Crystal & Symmetry & observed & Theory & Result \\
\hline
X1-Gd$_{2}$SiO$_{5}$ & - & refractive index 1.85 (298 K, Ce-activated) & r2SCAN shifted to the HSE06 gap & refractive index at 589 nm (at 21° from a) 1.85; refractive index at 589 nm (along b) 1.86; refractive index at 589 nm (at 39° from c) 1.88 \\
PbAuAsO$_{4}$ & P2/c & - & r2SCAN shifted to the HSE06 gap & refractive index at 589 nm (nearly perpendicular to the bc plane) 2.01; refractive index at 589 nm (along b) 2.10; refractive index at 589 nm (at 3° from c) 2.34 \\